monoclinic niobium pentoxide (Nb₂O₅) (space group P2/m, no. 10) was studied in r²SCAN (remark: doubtful: it includes the strain energy of another functional's geometry), where its relative energy E_rel (reference: I4/mmm structure) equals -136.3 meV/atom.
tetragonal strontium peroxide (SrO₂) (space group I4₁/amd, no. 141) was studied in DFT-LDA (remark: doubtful: it includes the strain energy of another functional's geometry), where its relative energy E_rel (reference: I4/mmm structure) equals 858.8 meV/atom.
tetragonal AgCsO (space group I4/mmm, no. 139) (initial structure: I4/m) was studied in GGA-PBE, where its relative energy E_rel (reference: I4/mmm structure) equals 0.00 meV/atom.
dhcp Co (space group P63/mmc) was studied in MS2 (remark: doubtful: it includes the strain energy of another functional's geometry), where its relative energy E_rel (reference: I4/mmm structure) equals 18.69 meV/atom.
alpha-quartz silica (space group P3₂21, no. 154) was studied in GGA-PBEsol, where its relative energy E_rel (reference: I4/mmm structure) equals -8.36 meV/atom.
Within GFN1-xTB (tight binding), fcc copper is found to have a relative energy E_rel (reference: I4/mmm structure) of -16.60 meV/atom.
Within revPBE, rutile VO2 (space group P42/mnm) (remark: doubtful: it includes the strain energy of another functional's geometry) is found to have a relative energy E_rel (reference: I4/mmm structure) of 101.0 meV/atom.
tetragonal In₂Ag (space group I4/mmm, no. 139) (initial space group Fmmm, No. 69) was studied in GGA-PBEsol (remark: doubtful: it includes the strain energy of another functional's geometry), where its relative energy E_rel (reference: I4/mmm structure) equals 0.39 meV/atom.
triclinic calcium carbide (CaC₂) (space group P-1, no. 2) (P-1 starting geometry (form 1)) was studied in GGA-PBEsol, where its relative energy E_rel (reference: I4/mmm structure) equals -0.63 meV/atom.
Within GGA-PBEsol, 2-manganese tetraphosphide (space group P-1, no. 2) is found to have a relative energy E_rel (reference: I4/mmm structure) of -571.2 meV/atom.
dhcp palladium (space group P6₃/mmc, no. 194) was studied in GFN1-xTB (tight binding), where its relative energy E_rel (reference: I4/mmm structure) equals -12.66 meV/atom.
orthorhombic tantalum pentoxide (Ta₂O₅) (space group Pmmn, no. 59) was studied in SevenNet-0+D3(BJ) (machine-learned potential) (remark: doubtful), where its relative energy E_rel (reference: I4/mmm structure) equals -156.0 meV/atom.